Computed values

Bi2S3 (R-3m) by GW (G0W0@PBE) → computed lowest direct bandgap 0.862 eV; vs experiment: Bi2S3 (Pnma): smallest direct gap 1.7 eV (electrodeposited film)